According to B2GP-PLYP-D3(BJ)//ωB97X-D3(BJ), gaseous PtH (name: platinum monohydride) (remark: not checked against measurements; includes a large, rough spin-orbit shift; the ion may have a lower form) has an adiabatic IP of 9.46 eV.